Within HSE06 on r2SCAN+rVV10 geometries, antipolar orthorhombic (Pbca) HfO2 with Y on 6.25% of the cation sites and compensating vacancies on 1.56% of the O sites, with the dopants filling adjacent cation planes in turn, normal to the polar phase's b axis (stress-free, Hf30Y2O63 cell) (remark: not checked against measurements) is found to have an energy relative to the polar Pca21 phase of -11.2 meV per formula unit.
A C atom (bonded to 3 H and C; one of 2 alike) of intact adsorbed AlMe2(OiPr) on clean TiN(100) (coverage 0.86 per nm²) was studied in PBEsol ΔSCF on r2SCAN+rVV10 geometries (remark: its lab check passed, but had no case like this; the hole is probably overscreened in this small cell), where its core-level C 1s binding energy (from the Fermi level, calibrated to one measured line) equals 285.85 eV.
A surface O atom (bonded to 3 Zn, and to Si of the adsorbate; 1.5 Å below the adsorbate-free surface's top heavy atom) beside intact adsorbed SiH2I2 on bare amorphous InGaZnO4 (coverage 0.86 per nm²) was studied in r2SCAN+rVV10 (remark: one small patch, and a learned potential made the glass; at best metastable, as a reacted form is lower), where its shortest bond length O-Zn equals 2.04 Å, its longest bond length O-Zn equals 2.16 Å and its bond length O-Si (to the adsorbate) equals 1.67 Å.
An In atom (bonded to 5 O; 3.44 Å from the defect) at an O vacancy holding one H (charge -1; as H on metal; the missing O was bonded to 2 In and 1 Ga; nearest metals In at 1.7 Å, In at 1.8 Å, In at 2.1 Å, In at 3.0 Å and In at 3.6 Å) in amorphous In-Ga-Zn-O (In:Ga:Zn = 4:1:1) was studied in DFT (r2SCAN) (remark: such values missed their lab check, which had only other elements; a learned potential made the glass; it may ionize in a larger cell; metals trap two of the electrons, and in HSE06 such forms are almost never as stable as charge +1), where its quadrupole coupling C_Q of ¹¹⁵In equals 271 MHz and its field-gradient asymmetry η equals 0.85.
A surface Mo atom (bonded to O and 10 Mo, and to 2 N of the adsorbate; 1.1 Å below the adsorbate-free surface's top heavy atom) beside intact adsorbed benzotriazole on Mo(110), with half a layer of O in threefold hollows (2×1) (coverage 0.89 per nm²) was studied in RPBE ΔSCF on r2SCAN+rVV10 geometries (remark: its lab check passed, but had no case like this), where its core-level Mo 3d5/2 binding energy (from the Fermi level, calibrated to one measured line) equals 228.16 eV and its core-level Mo 3d5/2 binding-energy shift (relative to the substrate's own line) equals 0.26 eV.
Beryllium substituting for silicon (BeSi) in 4H-silicon carbide (on the 2b site with 4 C neighbours at a mean 1.89 Å) was studied in hybrid DFT (HSE06) (remark: may be too deep; a lower state may be missing), where its zero phonon line (electron capture at charge -1) equals 2.01 eV, its relaxation energy (electron capture at charge -1) equals 0.67 eV, its mean phonon energy (electron capture at charge -1) equals 71 meV, its lower bound on the Huang Rhys factor (electron capture at charge -1) equals 9.4, its classical barrier to nonradiative capture (electron capture at charge -1) equals 0.67 eV and its emission peak if radiative (electron capture at charge -1) equals 1.34 eV.
the HF-induced splitting of the Si–N bond in a water-solvated silicon nitride cluster (Si(NHSiH3)(NH2)2-NH2) (3 further explicit waters, etchant at 1 mol/L, associative path) was studied in PBE0-D3(BJ)/SMD//B3LYP-D4 (remark: this method missed its lab check; the change with temperature is unreliable; ωB97M-V's Si-N barriers are far below those from measured etch rates), where its log10 of the Eyring rate per bond in s⁻¹ (80 °C, 1 mol/L of etchant) equals 9.4.
threefold-coordinated Si atom bonded to two Si and one O, close to the interface of HfO2/SiO2 on Si(001) (0.5 Å into the Si from interface 4, the lower (001) face of Si against SiO2, total charge 0, reaction: Si• + H2O → Si-OH + H) was studied in LC-ωPBE (remark: one path at one site in one model; the released atom ends up bonded, not free; not checked against measurements), where its reverse barrier equals 1.85 eV.